| Compound | System | Theory | Remark | Total in-plane IR intensity per cell (both components added) [km/mol] |
|---|---|---|---|---|
| α-cristobalite SiO2(101) with 4.9 single silanols per nm² | band of the Si-O stretch of OH bonded to Si (the lower in wavenumber of 2 such; one mode per cell) at the reacting site after the step O-H* + Mo(NtBu)2(NMe2)2 → O-Mo(NtBu)2(NMe2)* + HNMe2, 1.6 nm² cell | DFT-PBEsol | not checked against measurements; the product may have lower forms; rough, from few k-points | 150 |